DFT results

C2H6S6 (P2_1/c, monoclinic) by r²SCAN+D3(BJ)-ATM -> direction-averaged hole mass mh (harmonic mean) 3.228 m₀
MgTiHgGa (Pmmm, orthorhombic) by PET-OMat-S (machine-learned potential) -> bulk modulus B 81 GPa
Cd2InSbO6 (R3, rhombohedral) by SevenNet-0+D3(BJ) (machine-learned potential) -> elastic stiffness constant C44 58.18 GPa, Poisson's ratio (Hill) 0.328, polycrystalline longitudinal sound velocity 5.613 km s⁻¹, transverse elastic wave velocity in the polycrystal 2.841 km s⁻¹, ΘD (elastic) 404.6 K
C7H3IN4 (P2_1, monoclinic), at 1.5 GPa by LDA (remark: doubtful) -> me* 5.32 m₀
Lu3Co2Zn (P4/mmm, tetragonal) by HSE06 (remark: doubtful) -> bulk modulus B 69 GPa
Ru2FeNiAl4 (P4mm) by PET-OMat-S (machine-learned potential) -> lowest Γ-point phonon frequency excluding acoustic modes (imaginary reported as negative) 108.5 cm⁻¹
Sr4Zr3O10 (I4/mmm, tetragonal) by LDA (remark: doubtful: it includes the strain energy of another functional's geometry) -> formation energy -3.7 eV/atom
SrPdSb2O6 (R3, rhombohedral) by r²SCANh -> calculated electronic band gap 1.3 eV
Ru4Cu3Ag2 (Imm2, orthorhombic) by r²SCAN -> calculated electronic band gap 0.0 eV
LiOsAs2O6 (R3, rhombohedral) by SevenNet-0 (machine-learned potential) -> cell volume per atom 13 A^3/atom
ZrNbN (P4/nmm) by HSE06 -> formation energy -1.2 eV/atom
BNH5Cl (Cmc2_1, orthorhombic) by r²SCAN+rVV10 -> median optical transition energy 11.18 eV
SrPb2Br6 (R-3m, rhombohedral), constrained to the CaPb2Br6 lattice by r²SCAN0 -> calculated electronic band gap 4.4 eV
In3Ga3NP4As (P1, triclinic), biaxial ε∥ = -1.5%, (010) plane by HLE16 -> calculated direct band gap 0.925 eV
Cu2AsCl (P3m1, trigonal), at 4.5 GPa by r²SCAN -> mean density of states in a window of roughly ±0.2 eV centred on EF 0.363 states/eV per atom, Fermi velocity averaged over the Fermi surface 5.118 10⁵ m/s
LuAlSi2 (P-3m1) by rev-vdW-DF2 -> mean density of states in a window of roughly ±0.2 eV centred on EF 0.266 states/eV per atom